When neutral Ta_i in AlTa (#123) (Ta-rich case, periodic cell with 32 atoms) is calculated with PBE, the defect formation enthalpy ΔHf is 4.5 eV.
When neutral V_S in CdMgS2 (#166) (28-atom supercell, elemental reference states) is calculated with LDA (remark: doubtful: it includes the strain energy of another functional's geometry), the defect formation enthalpy ΔHf is 3.1 eV.
We ran PBE on neutral Hf_Mg (site 1 of 2) in HfMg4N4 (#215) (36-atom supercell, elemental reference states) (remark: doubtful: it includes the strain energy of another functional's geometry) and found that its defect formation enthalpy ΔHf is 1.3 eV.
When neutral Pd_Sc in half-Heusler PdScSb (24-atom supercell, elemental reference states) is calculated with r²SCAN (remark: doubtful), the defect formation enthalpy ΔHf is 3.7 eV.
When neutral V_Zr in SnZrTe4 (#156) (24-atom supercell, elemental reference states) is calculated with PBE+D3(BJ), the defect formation enthalpy ΔHf is 4.1 eV.
When neutral V_Si (site 1 of 2) in kyanite (Al2SiO5) (#2) (32-atom supercell, elemental reference states) is calculated with LDA (remark: doubtful: it includes the strain energy of another functional's geometry), the defect formation enthalpy ΔHf is 16.1 eV.
When neutral V_Ni in NiAs-type NiTe (Ni-rich case, periodic cell with 32 atoms) is calculated with r²SCAN (remark: doubtful: it includes the strain energy of another functional's geometry), the defect formation enthalpy ΔHf is -0.2 eV.
We ran PBEsol on neutral Ga_i in θ-Ga2Cu (#123) (Ga-rich case, periodic cell with 24 atoms) and found that its defect formation enthalpy ΔHf is 1.7 eV.
We ran PBE on neutral V_P (site 1 of 6) in GaInP2 (#156) (36-atom supercell, elemental reference states) and found that its defect formation enthalpy ΔHf is 2.2 eV.
We ran MACE-MPA-0 (machine-learned potential) on neutral V_N (site 1 of 6) in AlIn5N6 (#156) (36-atom supercell, elemental reference states) and found that its defect formation enthalpy ΔHf is 2.8 eV.
When neutral V_N (site 1 of 2) in Ta2N (#162) (Ta-rich case, periodic cell with 27 atoms) is calculated with PBEsol, the defect formation enthalpy ΔHf is 0.4 eV.
When neutral V_Os in OsTiP (#157) (27-atom supercell, elemental reference states) is calculated with MACE-MPA-0 (machine-learned potential), the defect formation enthalpy ΔHf is 0.9 eV.
When neutral V_Sc in Fe4ScY (#216) (24-atom supercell, elemental reference states) is calculated with MACE-MPA-0 (machine-learned potential), the defect formation enthalpy ΔHf is 2.3 eV.
We ran PET-OMat-S (machine-learned potential) on neutral W_i in WTaS3Te (#156) (24-atom supercell, elemental reference states) (remark: doubtful: it includes the strain energy of another functional's geometry) and found that its defect formation enthalpy ΔHf is 0.8 eV.
We ran PET-OMat-S (machine-learned potential) on neutral V_Si in ZrSiS (#129) (24-atom supercell, elemental reference states) and found that its defect formation enthalpy ΔHf is 2.1 eV.
When neutral Nb_Li in Nb2LiNaO6 (#146) (40-atom supercell, elemental reference states) is calculated with PBE, the defect formation enthalpy ΔHf is 2.5 eV.
When a neutral Ni-on-Pd antisite in PdNiP (P31m) (27-atom cell, from the pure elements) is calculated with PBE (remark: doubtful: it includes the strain energy of another functional's geometry), the defect formation enthalpy ΔHf is -0.2 eV.
When neutral Ge_i in Ge4N4OS (#8) (30-atom supercell, elemental reference states) is calculated with LDA, the defect formation enthalpy ΔHf is 2.6 eV.
When a neutral Ti vacancy in tetragonal SrTiO3 (I4/mcm) (30-atom cell, from the pure elements) is calculated with PBE, the defect formation enthalpy ΔHf is 14.6 eV.
When neutral V_Se in orthorhombic SiSe2 ((100) biaxial strain ε = +1.5%, 36-atom cell, Se-rich limit) is calculated with rev-vdW-DF2, the defect formation enthalpy ΔHf is 2.1 eV.
We ran SevenNet-l3i5 (machine-learned potential) on neutral V_Nb (site 2 of 2) in MoWNb2Se8 (#25) (24-atom supercell, elemental reference states) (remark: doubtful: it includes the strain energy of another functional's geometry) and found that its defect formation enthalpy ΔHf is 3.9 eV.
We ran PBEsol on neutral Mg_i in Zn3CdMg2O6 (#146) (24-atom supercell, elemental reference states) and found that its defect formation enthalpy ΔHf is 0.8 eV.
We ran MACE-MPA-0+D3(BJ) (machine-learned potential) on neutral H_i in wurtzite BAs (#186) (As-rich case, periodic cell with 36 atoms) and found that its defect formation enthalpy ΔHf is 1.0 eV.
We ran PBE on neutral V_W in WTaCN (#25) (32-atom supercell, elemental reference states) and found that its defect formation enthalpy ΔHf is 3.8 eV.